corundum-type Mg4Ta2O9, 600 K by r2SCAN → lattice thermal conductivity 3.9 W/(m K), isotopically pure lattice thermal conductivity 3.9 W/(m K), lattice thermal conductivity in 100 nm grains 3.0 W/(m K), lattice thermal diffusivity 1.1 mm²/s, isochoric heat capacity 3.53 MJ/(m³ K), heat capacity weighted anharmonic linewidth percent of frequency 3.9
triclinic Y3AuS6 [P-1, triclinic], 600 K by r2SCAN → frequency below which heat is carried (50%) 41 cm-1, frequency below which heat is carried (90%) 118 cm-1